Calculated properties

Calculations on an O atom (bonded to 4 In; 3.13 Å from the defect) (the higher in shift of 2 such) at an O vacancy holding two H (charge 0; as two H on metals; the missing O was bonded to 4 In; nearest metals In at 1.8 Å, In at 2.4 Å, In at 2.5 Å, In at 3.1 Å and In at 3.7 Å) in amorphous In2O3 with r²SCAN (remark: not checked against measurements; a learned potential made the glass; with the core hole its sign may differ) yield an initial-state O 1s core-level shift (CLS) from the mean O binding energy in the defect-free film of -0.03 eV and an initial-state oxygen 1s core-electron binding energy minus that of the same atom without the defect of -0.24 eV. With r²SCAN, we obtain for an O atom (bonded to 2 In and 2 Zn; 3.30 Å from the defect) at an O vacancy (charge +2; the missing O was bonded to 1 In, 1 Ga and 2 Zn; nearest metals Zn at 2.0 Å, Zn at 2.3 Å, In at 2.6 Å, Ga at 2.6 Å and In at 3.3 Å) in amorphous In-Ga-Zn oxide (In:Ga:Zn = 3:1:2) (remark: not checked against measurements; a learned potential made the glass; without the cell's charged background, about 0.2 eV higher per unit of positive charge; with the core hole its sign may differ) an initial-state O 1s core-level shift (CLS) from the mean O binding energy in the defect-free film of 0.11 eV and an initial-state oxygen 1s core-electron binding energy minus that of the same atom without the defect of 0.17 eV. Calculations on an O atom (neighbours Ga at 1.82 Å (which has 3 O), Ga at 1.94 Å (5 O), In at 2.08 Å (6 O); 2.68 Å from the defect) at interstitial H (charge -1; as H on metal; nearest metals Ga at 1.6 Å, Zn at 1.7 Å, In at 3.3 Å, Ga at 3.4 Å and In at 3.4 Å) in amorphous InGaZnO4 of low density (5.24 g/cm³) with r²SCAN (remark: not checked against measurements; a learned potential made the glass; usually not the lowest form at this charge; without the cell's charged background, about 0.2 eV higher per unit of positive charge; with the core hole its sign may differ) yield an initial-state O 1s core-level shift (CLS) from the mean O binding energy in the defect-free film of -0.47 eV and an initial-state oxygen 1s core-electron binding energy minus that of the same atom without the defect of -0.53 eV. With r²SCAN, we obtain for an O atom (bonded to 2 In and 1 Ga; 2.21 Å from the defect) at an O vacancy (charge 0; the missing O was bonded to 2 In and 1 Ga; nearest metals In at 1.5 Å, In at 1.8 Å, Ga at 1.9 Å, Ga at 3.5 Å and In at 3.6 Å) in a-In-Ga-O (cation ratio In:Ga = 2:1) (remark: not checked against measurements; a learned potential made the glass; with the core hole its sign may differ) an initial-state O 1s core-level shift (CLS) from the mean O binding energy in the defect-free film of -0.10 eV and an initial-state oxygen 1s core-electron binding energy minus that of the same atom without the defect of 0.04 eV. With r²SCAN, we obtain for an O atom (bonded to 2 In and 1 Zn; 3.50 Å from the defect) at interstitial H (charge -1; as H on metal; nearest metals In at 1.7 Å, In at 2.4 Å, In at 3.1 Å, Zn at 3.3 Å and Zn at 3.6 Å) in amorphous In-Ga-Zn oxide (In:Ga:Zn = 4:2:3) (remark: not checked against measurements; a learned potential made the glass; usually not the lowest form at this charge; without the cell's charged background, about 0.2 eV higher per unit of positive charge; with the core hole its sign may differ) an initial-state O 1s core-level shift (CLS) from the mean O binding energy in the defect-free film of -0.11 eV and an initial-state oxygen 1s core-electron binding energy minus that of the same atom without the defect of -0.06 eV. With r²SCAN, we obtain for an O atom (bonded to 1 Ga and 3 Zn; 3.60 Å from the defect) at interstitial H (charge +1; as a hydroxyl; nearest metals Zn at 2.4 Å, Zn at 2.4 Å, Zn at 2.5 Å, Ga at 2.6 Å and Ga at 2.7 Å) in a-Ga-Zn-O (cation ratio Ga:Zn = 1:1) (remark: not checked against measurements; a learned potential made the glass; includes a lasting rearrangement of the glass; without the cell's charged background, about 0.2 eV higher per unit of positive charge; with the core hole its sign may differ) an initial-state O 1s core-level shift (CLS) from the mean O binding energy in the defect-free film of 0.36 eV and an initial-state oxygen 1s core-electron binding energy minus that of the same atom without the defect of 0.09 eV. Calculations on an O atom (bonded to 2 In and 1 Ga; 4.00 Å from the defect) at interstitial H (charge +1; as a hydroxyl; nearest metals In at 2.6 Å, In at 2.6 Å, Ga at 2.8 Å, In at 2.8 Å and In at 3.2 Å) in a-In-Ga-O (cation ratio In:Ga = 3:1) with r²SCAN (remark: not checked against measurements; a learned potential made the glass; includes a lasting rearrangement of the glass; without the cell's charged background, about 0.2 eV higher per unit of positive charge; with the core hole its sign may differ) yield an initial-state O 1s core-level shift (CLS) from the mean O binding energy in the defect-free film of 0.43 eV and an initial-state oxygen 1s core-electron binding energy minus that of the same atom without the defect of 0.10 eV. With r²SCAN, we obtain for an O atom (bonded to 4 Ga; 2.98 Å from the defect) at an O vacancy holding one H (charge -1; as H on metal; the missing O was bonded to 2 Ga and 1 Zn; nearest metals Ga at 1.2 Å, Ga at 1.8 Å, Zn at 2.5 Å, Ga at 3.3 Å and Ga at 3.3 Å) in a-Ga-Zn-O (cation ratio Ga:Zn = 5:1) (remark: not checked against measurements; a learned potential made the glass; metals trap two of the electrons, and in HSE06 such forms are almost never as stable as charge +1; without the cell's charged background, about 0.2 eV higher per unit of positive charge; with the core hole its sign may differ) an initial-state O 1s core-level shift (CLS) from the mean O binding energy in the defect-free film of -0.17 eV and an initial-state oxygen 1s core-electron binding energy minus that of the same atom without the defect of -0.43 eV. Calculations on an O atom (bonded to 4 In; 3.51 Å from the defect) at interstitial H (charge -1; as H on metal; nearest metals In at 1.9 Å, In at 2.2 Å, In at 2.5 Å, In at 3.4 Å and In at 3.6 Å) in amorphous In-Ga-Zn oxide (In:Ga:Zn = 10:1:1) with r²SCAN (remark: not checked against measurements; a learned potential made the glass; usually not the lowest form at this charge; includes a lasting rearrangement of the glass; without the cell's charged background, about 0.2 eV higher per unit of positive charge; with the core hole its sign may differ) yield an initial-state O 1s core-level shift (CLS) from the mean O binding energy in the defect-free film of 0.27 eV and an initial-state oxygen 1s core-electron binding energy minus that of the same atom without the defect of 0.12 eV. Calculations on an O atom (neighbours Ga at 1.84 Å (which has 4 O), In at 2.11 Å (5 O), In at 2.22 Å (5 O)) in In-Ga-Zn oxide (amorphous, 2:2:1 metal atomic ratio) (defect-free, quenched sample 6) with r²SCAN (remark: not checked against measurements; a learned potential made the glass) yield an initial-state O 1s core-level shift (CLS) from the mean O binding energy in the defect-free film of -0.01 eV. With r²SCAN, we obtain for an O atom (bonded to 2 In and 2 Ga; 3.21 Å from the defect) at interstitial H (charge -1; as a hydroxyl; nearest metals Ga at 2.3 Å, Ga at 2.5 Å, In at 2.7 Å, Ga at 2.9 Å and In at 3.1 Å) in amorphous In-Ga oxide (In:Ga = 1:2) (remark: not checked against measurements; a learned potential made the glass; metals trap two of the electrons, and in HSE06 such forms are almost never as stable as charge +1; without the cell's charged background, about 0.2 eV higher per unit of positive charge; with the core hole its sign may differ) an initial-state O 1s core-level shift (CLS) from the mean O binding energy in the defect-free film of 0.16 eV and an initial-state oxygen 1s core-electron binding energy minus that of the same atom without the defect of 0.20 eV. With r²SCAN, we obtain for an O atom (bonded to 4 In; 3.25 Å from the defect) at an O vacancy (charge +2; the missing O was bonded to 4 In; nearest metals In at 2.0 Å, In at 2.1 Å, In at 2.3 Å, In at 2.6 Å and In at 3.4 Å) in a-In-Zn-O (cation ratio In:Zn = 2:1) (remark: not checked against measurements; a learned potential made the glass; without the cell's charged background, about 0.2 eV higher per unit of positive charge; with the core hole its sign may differ) an initial-state O 1s core-level shift (CLS) from the mean O binding energy in the defect-free film of 0.15 eV and an initial-state oxygen 1s core-electron binding energy minus that of the same atom without the defect of 0.08 eV. Calculations on an O atom (bonded to 2 In and 1 Ga; to 3 In and 1 Ga without the defect; 2.07 Å from the defect) at an O vacancy (charge +2; the missing O was bonded to 4 In; nearest metals In at 2.1 Å, In at 2.2 Å, In at 2.5 Å, In at 2.7 Å and Ga at 3.7 Å) in amorphous In-Ga oxide (In:Ga = 1:1) with r²SCAN (remark: not checked against measurements; a learned potential made the glass; without the cell's charged background, about 0.2 eV higher per unit of positive charge; with the core hole its sign may differ) yield an initial-state O 1s core-level shift (CLS) from the mean O binding energy in the defect-free film of 0.01 eV and an initial-state oxygen 1s core-electron binding energy minus that of the same atom without the defect of -0.03 eV. Calculations on an O atom (bonded to 1 Ga and 2 Zn; 3.62 Å from the defect) at interstitial H (charge -1; as a hydroxyl; nearest metals Zn at 2.3 Å, Zn at 2.4 Å, Ga at 2.4 Å, Zn at 2.7 Å and Zn at 2.9 Å) in In-Ga-Zn oxide (amorphous, 1:3:6 metal atomic ratio) with r²SCAN (remark: not checked against measurements; a learned potential made the glass; metals trap two of the electrons, and in HSE06 such forms are almost never as stable as charge +1; without the cell's charged background, about 0.2 eV higher per unit of positive charge; with the core hole its sign may differ) yield an initial-state O 1s core-level shift (CLS) from the mean O binding energy in the defect-free film of 0.23 eV and an initial-state oxygen 1s core-electron binding energy minus that of the same atom without the defect of -0.11 eV. With r²SCAN, we obtain for an O atom (bonded to 3 In and 1 Zn; 3.87 Å from the defect) at an O vacancy holding two H (charge +2; as one H on metal and a hydroxyl; the missing O was bonded to 1 In and 3 Zn; nearest metals In at 2.0 Å, Zn at 2.1 Å, Zn at 2.3 Å, Zn at 2.8 Å and Zn at 3.1 Å) in amorphous In-Ga-Zn oxide (In:Ga:Zn = 3:1:1) (remark: not checked against measurements; a learned potential made the glass; without the cell's charged background, about 0.2 eV higher per unit of positive charge; with the core hole its sign may differ) an initial-state O 1s core-level shift (CLS) from the mean O binding energy in the defect-free film of 0.54 eV and an initial-state oxygen 1s core-electron binding energy minus that of the same atom without the defect of 0.04 eV. Calculations on an O atom (bonded to 1 In, 1 Ga and 1 Zn; 2.95 Å from the defect) (the lower in shift of 2 such) at an O vacancy holding one H (charge +1; as H on metal; the missing O was bonded to 2 In, 1 Ga and 1 Zn; nearest metals Ga at 1.7 Å, In at 2.1 Å, In at 2.6 Å, Zn at 2.6 Å and Ga at 3.7 Å) in amorphous In-Ga-Zn oxide (In:Ga:Zn = 1:3:2) with r²SCAN (remark: not checked against measurements; a learned potential made the glass; without the cell's charged background, about 0.2 eV higher per unit of positive charge; with the core hole its sign may differ) yield an initial-state O 1s core-level shift (CLS) from the mean O binding energy in the defect-free film of 0.09 eV and an initial-state oxygen 1s core-electron binding energy minus that of the same atom without the defect of 0.14 eV.